DFT results

Within GGA-PBEsol, Al3Fe2 (space group P-3m1) (remark: not the ground state) is found to have an elastic constant C13 of 39.65 GPa, an elastic constant C33 of 290.9 GPa, an elastic constant C44 of 66.58 GPa, a highest spin magnetic moment among all atomic sites of 1.727 μB, a Poisson's ratio (Voigt–Reuss–Hill average) of 0.286 and a polycrystalline P-wave velocity of 6.638 km/s.